First-principles data

r2SCAN meta-GGA gives Mo2RuCu (space group Fm-3m) a DOS near E_F (about ±0.2 eV) of 1.273 states/eV per atom, a Fermi velocity averaged over the Fermi surface of 3.138 10⁵ m/s, a direction-averaged ω_p of 5.606 eV and a (ρλ)_avg over directions of 6.480 10⁻¹⁶ Ω m².
DFT-LDA gives Co4PtNi (space group P6/mmm) a DOS near E_F (about ±0.2 eV) of 1.220 states/eV per atom, a spin polarisation in the vicinity of the Fermi level of -77.09 % and a maximum spin magnetic moment on a single atom of 1.712 Bohr magnetons.
TM gives Mn5Si (space group R32) a DOS near E_F (about ±0.2 eV) of 1.275 states/eV per atom, a spin polarisation in the vicinity of the Fermi level of -5.26 % and a maximum spin magnetic moment on a single atom of 1.271 Bohr magnetons.
HSE06 hybrid DFT predicts that Ag2La3In (space group P4/mmm) (remark: doubtful: the average over energy may be far from the value at the Fermi level itself, and can even change the other way) has a DOS near E_F (about ±0.2 eV) of 0.877 states/eV per atom.